DFT results

At the r2SCAN+SOC level, the (100) surface plane of Ti3Ge (Cmcm, #63) (slab thickness = 9.0 Å) shows a calculated bandgap energy of 0.00 eV.
According to N12, the Ga_B defect in Sc2Rh5B2Si (P4/mbm, #127) (1 in every 8 substituted) has an electronic density of states near the Fermi level (within about 0.4 eV) of 0.303 states/eV per atom.
At the r2SCAN level, a slab model of the (010) surface of PdZn5 (thickness ≈ 12 Å, In substituted for the outermost Zn) shows an electronic density of states near the Fermi level (within about 0.2 eV) of 0.279 states/eV per atom.
At the M08-HX level, the neutral Cl_i defect in Ca2NiTe4O10Cl2 (P-1, #2) (supercell size: 38 atoms) (remark: doubtful) shows a calculated largest eigenvalue gap in the neighborhood of the Fermi level of 4.397 eV.
According to HSE06, MgSc6In (P4/mmm, #123) has an electronic density of states near the Fermi level (within about 0.4 eV) of 1.111 states/eV per atom.
At the PET-OMat-S (machine-learned potential) level, the P_S defect (5-fold site) in In3S4 (P-1, #2) (1 in every 20 substituted) shows a substitution energy E_sub of 0.74 eV.
According to r2SCAN+rVV10, a neutral Li interstitial in LiBa3Ru2O9 (P-3m1) (30-atom cell, from the pure elements) has a ΔEf of -1.36 eV.
At the r2SCAN level, Fe4Al3B2 (P4/mmm, #123) shows a cell length a of 8.011 Å and a c-axis length of 2.770 Å.
According to PBEsol, HfFePtAl (F-43m, #216) has an electronic density of states near the Fermi level (within about 0.2 eV) of 0.340 states/eV per atom, an avg. Fermi velocity vF of 4.423 10⁵ m/s, a spin polarisation near the Fermi level of 88.31 %, a Hill shear modulus of 63.59 GPa, a Young's modulus (Voigt–Reuss–Hill average) of 171.9 GPa and a single-crystal elastic constant C11 of 247.4 GPa.
At the r2SCAN level, the (100) surface plane of V4Cr5 (I4/mmm, #139) (slab thickness = 8.6 Å) shows a specific surface energy of 3.70 J/m2.
According to HSE06, the Au_Ag defect in NiAgCu2In2 (P3m1, #156) (1 in every 6 substituted) has an electronic density of states near the Fermi level (within about 0.4 eV) of 0.256 states/eV per atom.
According to PBEsol, Mg4RhAg3 (P4/mmm, #123) has an electronic density of states near the Fermi level (within about 0.4 eV) of 0.303 states/eV per atom.
At the r2SCAN level, a slab model of the (100) surface of BaIn3Bi (thickness ≈ 7 Å, Al substituted for the outermost In) shows a work function Φ of 3.52 eV.
According to PBEsol, the (001) surface of Sm3SbO3 (C2/m) (10.5 Å film) has an electronic density of states near the Fermi level (within about 0.2 eV) of 3.787 states/eV per atom, a spin polarisation near the Fermi level of 98.60 % and a maximum local spin moment of 5.134 μ_B.
At the PET-OMat-S (machine-learned potential) level, a neutral Lu-on-Ba antisite (site 2 of 2) in Ba2LuInSe5 (P21) (36-atom cell, from the pure elements) shows a ΔEf of 1.32 eV.
At the r2SCAN level, Ba3Ru2O7 (I4/mmm, #139) shows an electronic density of states near the Fermi level (within about 0.4 eV) of 0.275 states/eV per atom, a spin polarisation near the Fermi level of -71.15 % and a maximum local spin moment of 1.322 μ_B.